Computed values

Crystal  Case  Functional  Remark  Thermochemical reaction threshold ΔE(0 K) [eV]
gas-phase dissociative ionization e⁻ + SnMe3I → SnMe3⁺ + I + 2 e⁻  -  CCSD(T)//ωB97X-D3(BJ)  not checked against measurements  9.40
gas-phase ion-pair formation e⁻ + InCl(OiPr) → In(OiPr)⁺ + Cl⁻ + e⁻  -  PBE0-D3(BJ)//ωB97X-D3(BJ)  not checked against measurements  6.67
the gas-phase dissociative electron attachment e⁻ + nHexNH2 → CH3CH2CH2CH2CH2CH2⁻ + NH2  parent molecule: hexylamine  ωB97M-V//ωB97X-D3(BJ)  not checked against measurements  3.60
gas-phase dissociative ionization e⁻ + TiF4(NCMe) → TiF4 + MeCN⁺ + 2 e⁻  NCMe: acetonitrile  B2GP-PLYP-D3(BJ)//ωB97X-D3(BJ)  not checked against measurements  12.61
gas-phase ion-pair formation e⁻ + SiMe(NH2)3 → SiMe(NH2)2⁺ + NH2⁻ + e⁻  -  CCSD(T)//ωB97X-D3(BJ)  not checked against measurements  9.50
gas-phase ion-pair formation e⁻ + MePO3H2 → CH3P(O)OH⁺ + OH⁻ + e⁻  parent molecule: methylphosphonic acid  PBE0-D3(BJ)//ωB97X-D3(BJ)  not checked against measurements  10.96
O⁻ production by DEA to gas-phase WO2H2 with W(O)H2 as the neutral fragment  -  CCSD(T)//ωB97X-D3(BJ)  not checked against measurements; some of this molecule's thresholds have a large triples correction  6.13
dissociative ionization of gaseous HfClBr3 into HfClBr2 + Br⁺ + 2 e⁻ by electron impact  -  CCSD(T)//ωB97X-D3(BJ)  not checked against measurements  16.18
the gas-phase dissociative ionization e⁻ + AlMe3(NCMe) → AlMe3 + MeCN⁺ + 2 e⁻  NCMe: acetonitrile  r2SCAN-D4//ωB97X-D3(BJ)  not checked against measurements  12.45
dissociative ionization of gaseous PO2Cl into POCl + O⁺ + 2 e⁻ by electron impact  -  r2SCAN-D4//ωB97X-D3(BJ)  not checked against measurements  18.72
gas-phase dissociative electron attachment e⁻ + SiEtCl → SiCl + C2H5⁻  -  CCSD(T)//ωB97X-D3(BJ)  not checked against measurements  3.18
gas-phase dissociative ionization e⁻ + TaCl3(NMe2) → TaCl2(NMe2) + Cl⁺ + 2 e⁻  -  PBE0-D3(BJ)//ωB97X-D3(BJ)  not checked against measurements; a ground state's spin is unsure  17.64